With HSE06 on r²SCAN geometries, we obtain for an O atom (bonded to 1 In and 3 Zn; 2.66 Å from the defect) at an O vacancy holding one H (charge +1; as H on metal; the missing O was bonded to 1 In and 3 Zn; nearest metals Zn at 1.7 Å, In at 2.1 Å, Zn at 2.2 Å, Zn at 2.5 Å and Zn at 3.1 Å) in amorphous InZnO_x (In/Zn = 1/3) (remark: such values missed their lab check; a learned potential made the glass) a NQCC C_Q for ¹⁷O of 3.05 MHz.
With transition-state theory on rev-vdW-DF2//r²SCAN+rVV10, we obtain for the reaction Hf(NMe2)4 → Hf(NMe2)3* + NMe2* (Hf(NMe2)4 = tetrakis(dimethylamido)hafnium) at a full inhibitor layer of pyridine (bound by pyridine → C5H4N* + ½ H2; 4.7 per nm²), less one molecule per cell, on bare Cu(111) slab (at a gas pressure of 10 Pa, in a 1.48 nm² simulation cell) (remark: not checked against measurements; from a constrained structure, not a true saddle; the final products' energy is unknown; the inhibitors move aside, over an unknown barrier; with estimated vibrations) a log10 of the net rate per site in s⁻¹ at 150 °C, ignoring competing reactions of -32.1, a log10 of the net rate per site in s⁻¹ at 250 °C, ignoring competing reactions of -27.0 and a log10 of the net rate per site in s⁻¹ at 350 °C, ignoring competing reactions of -23.5.
With HSE06 at r²SCAN's lattice, we obtain for O on N's site next to O on N's site in β-Si3N4 (P63/m) (charge 0, C1 symmetry, local vibrational mode: the only one, an asymmetric Si-O-Si stretch) (remark: the structure may be metastable in r2SCAN; may lie within the host's longitudinal optical band) a harmonic vibrational frequency of 1166 cm^-1.
With HSE06-D3//r²SCAN+rVV10, we obtain for F2(ads) on surface-fluorinated wurtzite-structure ZnO(10-10) with 11.9 F per 100 Å² (coverage 0.75 per nm², reacted: split into 2 × F (on Zn), 1 F-F bond opened) (remark: not checked against measurements; the surface is metastable, as it has a lower form; other products may be lower) a reaction energy for chemisorption from the gas, with reaction at the surface (negative = exothermic) of -3.24 eV.
Calculations on a Cl atom (in Cl2H2HfN; bonded to Hf; one of 2 alike) of the adsorbed product of the step O-HfCl3* + NH3 → O-HfCl2(NH2)* + HCl (earlier: HfCl4 binds at O-H and loses Cl as HCl) on hydroxylated α-cristobalite SiO2(101) (single silanols, 4.9 OH/nm²) (coverage = 0.61/nm2) with r²SCAN ΔSCF on r²SCAN+rVV10 geometries (remark: its lab check passed, but had no case like this; the product may have lower forms) yield a BE(Cl 2p3/2) relative to E_vac of the surface prior to adsorption (single-line experimental calibration) of 204.77 eV.
Calculations on an O atom (neighbours Ga at 1.81 Å (which has 3 O), Zn at 2.02 Å (5 O), In at 2.14 Å (5 O); 2.98 Å from the defect) at an O vacancy (charge +1; the missing O was bonded to 2 Ga and 1 Zn; nearest metals Ga at 1.6 Å, Zn at 1.8 Å, Ga at 2.0 Å, Ga at 3.3 Å and Ga at 3.4 Å) in a-InGaZnO (In:Ga:Zn = 1:1:4) with HSE06 on r²SCAN geometries (remark: not checked against measurements; a learned potential made the glass; it may ionize in a larger cell; this form is never the stable one in HSE06) yield a ¹⁷O Fermi contact term of -34.0 MHz, a principal ¹⁷O HFCC (smallest in magnitude) of -21.2 MHz, an oxygen-17 principal hyperfine parameter A of intermediate magnitude of -21.5 MHz and a largest-magnitude ¹⁷O A-tensor principal component of -59.4 MHz.
Calculations on single Co atom on Se-deficient freestanding monolayer 1T-PtSe2, one Se atom removed from the top surface (binding site reached from above, in-plane periodic sheet, 47 atoms per cell excluding the adatom) with r²SCAN+rVV10 yield an energy of the highest occupied state referenced to the atom-side vacuum level of -5.60 eV and an energy of the lowest unoccupied state referenced to the atom-side vacuum level of -4.47 eV.
With PBE0-D3(BJ)/SMD//B3LYP-D4 with no outer waters, we obtain for the reaction [Pt(NH3)3(H2O)]²⁺ + NH3 ⇌ [Pt(NH3)4]²⁺ + H2O in aqueous solution (remark: the same calculation in ωB97M-V/SMD missed its lab check; the method's mean absolute error on like measurements is 8.8 log units) a base-10 logarithm of the binding constant K at 25 °C of 12.9.
With optB88-vdW//rev-vdW-DF2, we obtain for H atom transfer from adsorbed CH3CH to the Al-terminated θ-CuAl2(001) surface, leaving CH3C* (remark: not checked against measurements) a ΔE_rxn (species adsorbed separately) of 0.29 eV.
With HSE06-D3(BJ)//r²SCAN+rVV10, we obtain for the reaction Al* + 3 F* + 2 THF(g) → Al vacancy + AlF3(THF)2(g) at a top Al atom (originally bonded to 5 F) on α-AlF3(01-12) at its fivefold-coordinated site (surface unit cell of 1.92 nm²) (remark: not checked against measurements) an overall reaction energy per atom removed of 2.88 eV.
Calculations on the gas-phase reaction Mg(acac)2(SMe2) → Mg(acac)2 + Me2S (acac: acetylacetonato) with ωB97M-V//PBE0-D3(BJ) (remark: not checked against measurements) yield a BDE_298 of 35.6 kJ mol⁻¹, a ΔGr at 298 K and 1 bar of -8 kJ mol⁻¹, a ΔGr at 500 K and 1 bar of -40 kJ mol⁻¹ and a ΔGr at 700 K and 1 bar of -72 kJ mol⁻¹.
Calculations on a surface Zn atom (bonded to 3 O, and to O of the adsorbate; 0.8 Å below the adsorbate-free surface's top heavy atom) beside intact adsorbed MoO2Cl2 on a-InGaZnO4 (6.9 OH/nm²) (coverage = 0.86/nm2) with r²SCAN on r²SCAN+rVV10 geometries (remark: one small patch, and a learned potential made the glass; the surface is metastable, as it has a lower form; partly dissociated, with a bond stretched by over 18%; at best metastable, as a reacted form is lower; a bond of the surface opens) yield a ground-state Bader charge of Zn of 1.34 e and a final-state partial charge on Zn from Bader analysis, including the charge of the core hole of 1.95 e.
With r²SCAN+rVV10//rev-vdW-DF2, we obtain for adsorbed CH3 on Al-terminated Al3Ta(110) (remark: the same calculation in rev-vdW-DF2 missed its lab check) a surface binding energy of the adsorbate, Eb (negative if bound) of -1.94 eV and a formation energy referenced to gas-phase CH4 and H2 of 0.41 eV.
Calculations on outward diffusion of C at the Rh(110) surface (1.6 C atoms/nm², from its most stable site up to 2.15 Å deep to that on the surface) with BEEF-vdW + harmonic transition-state theory on rescaled rev-vdW-DF2 geometries and vibrations yield a base-10 logarithm of the rate constant in s⁻¹ at 200 °C of 10.2, a base-10 logarithm of the rate constant in s⁻¹ at 300 °C of 10.7 and a base-10 logarithm of the rate constant in s⁻¹ at 400 °C of 11.1.
With r²SCAN, we obtain for an added oxygen atom in amorphous TiN (mean over sampled cells, zero-point vibrations neglected) (remark: not checked against measurements; a most stable site has a host atom moved to another place, and a lower one may have been missed; leaves out a cell with no converged saddle; for H in metallic glasses such barriers are mostly above the measured ones; a learned potential made the glass) a diffusion energy barrier of 3.47 eV.
With HSE06 on r²SCAN+rVV10 geometries, we obtain for Ti-site co-substituted CaTiO3 perovskite (1 Sc + 1 Ta, 8-f.u. cell) (minimum-energy configuration among those examined, symmetry P1, at zero applied stress) (remark: not checked against measurements) a calculated Eg of 3.97 eV.
With r²SCAN ΔSCF on r²SCAN+rVV10 geometries, we obtain for an O atom (bonded to 2 H, and to Hf of the surface; donating an H bond to O) of intact adsorbed H2O on a-HfO2 (6.7 OH/nm²) (coverage = 0.84/nm2) (remark: not checked against measurements; one small patch, and a learned potential made the glass) an O 1s XPS peak shift in binding energy, referenced to O with 2 bonded H neighbours in H2O vapour of -2.04 eV, an O 1s BE shift, initial-state part (reference: O bonded to 2 H in gas-phase H2O) of 0.36 eV and an electronic relaxation part of the oxygen 1s XPS shift, referenced to O attached to 2 H in H2O vapour of -2.40 eV.
With scalar-relativistic ωB97M-V, we obtain for a free pair of neutral aluminum and lanthanum atoms (lowest electronic state found, head-on collision, vs. center-of-mass energy) (remark: not checked against measurements) a minimum internuclear distance at a collision energy of 1000 eV of 0.551 angstrom and a minimum internuclear distance at a collision energy of 3000 eV of 0.3715 angstrom.
With harmonic transition-state theory on optB88-vdW//rev-vdW-DF2, we obtain for the reaction SiClF* → SiF* + Cl* on Ru/Si-terminated CsCl-type RuSi(110) (remark: the same calculation in rev-vdW-DF2 missed its lab check on barriers) a log₁₀ of the forward rate constant kf (s⁻¹) at 200 °C of 5.8, a log₁₀ of the forward rate constant kf (s⁻¹) at 300 °C of 7.0, a log₁₀ of the forward rate constant kf (s⁻¹) at 400 °C of 7.8 and a log10 kb (s⁻¹ per site, unit coverages) at 300 °C of 11.4.
Calculations on the gas-phase reaction In(OH) → In + OH with a collision-limit estimate on PBE0-D3(BJ) (remark: not checked against measurements; spin-orbit coupling is treated only roughly) yield a log10(k∞,max/s⁻¹) at 200 °C of -26.5, a log10(k∞,max/s⁻¹) at 300 °C of -19.3 and a log10(k∞,max/s⁻¹) at 400 °C of -14.1.
Calculations on rock salt Al0.83Sc0.17N with compensating vacancies on 2.08% of the cation sites and compensating vacancies on 2.08% of the N sites (stress-free, one quasi-random Al39Sc8N47 cell) with PBEsol yield a cell parameter a of 4.139 angstrom.
Calculations on gas-phase ligand exchange between InF3 and Al(C2H5)3 to form In(C2H5)F2 and Al(C2H5)2F with r²SCAN-D4//ωB97X-D3(BJ) (remark: not checked against measurements) yield a ΔrH(298 K) of -171.7 kJ mol⁻¹.
Calculations on the reaction Co(Cp)* → Co(cyclo[CCHCHCHCH])* + H* on Co/Si-terminated CoSi(100) with r²SCAN+rVV10//rev-vdW-DF2 (remark: this method puts whole depositions too far uphill; the slab's lower magnetic state isn't used) yield a ΔE_rxn (species adsorbed separately) of 0.63 eV.
With HSE06, we obtain for Li on Al's site next to interstitial H in wurtzite AlN (P63mc) (in its lowest form at each charge) (remark: the spin is unsure; not checked against measurements) a ΔE^f (q = +1, EF = Ev, hydrostatic, ΔV/V0 = -1.5%) of 130 meV, a ΔE^f (q = +1, EF = Ev, hydrostatic, ΔV/V0 = +1.5%) of -136 meV, a change in defect formation energy at -2% biaxial strain in the (001) plane for charge state +1, with the Fermi level at the VBM of 16 meV, a change in defect formation energy at +2% biaxial strain in the (001) plane for charge state +1, with the Fermi level at the VBM of -85 meV, a ΔE_form (-1% strain, uniaxial stress ∥ [100], q = +1, EF at VBM, most stable orientation) of -3 meV and a ΔE_form (+1% strain, uniaxial stress ∥ [100], q = +1, EF at VBM, most stable orientation) of -15 meV.